compound, symmetry, case, functional, remark, result
cubic BaThO3, -, -, HSE06, -, calculated band gap 4.62 eV
L21 AgAuZn2 (110) surface, -, -, r2SCAN, "on (110), O next to Zn, H to Au", dissociation barrier of adsorbed H2O (r2SCAN) 1.04 eV; H2O dissociation barrier starting from the gas-phase molecule at the r2SCAN level 0.72 eV; H2O dissociation TS energy (r2SCAN) 0.721 eV
Zn2In2O5, R3m, -, HSE06, -, total magnetic moment per atom 0.00 μB per atom
TiTaCu (103) surface, P4/nmm, -, r2SCAN, -, surface energy γ 2.21 J/m2
half-Heusler YPdSb, -, -, G0W0 from r2SCAN (with r2SCAN's spin-orbit coupling added), -, calculated direct QP gap (G₀W₀+SOC) 1.21 eV; calculated energy difference between the lowest direct and fundamental quasiparticle gaps (G₀W₀ including spin–orbit coupling) 0.73 eV
Dy2Cu12Ga5, R-3m, (10-10) surface, r2SCAN, -, surface energy γ 1.41 J/m2
Sc2BiSe, P-6m2, -, r2SCAN, -, ΔHf -1.28 eV/atom
BeTe, F-43m, Li on Be's site, "the study of a defect (r2SCAN, against HSE06's band edges)", -, impurity formation energy for a Fermi level at the center of the band gap 0.10 eV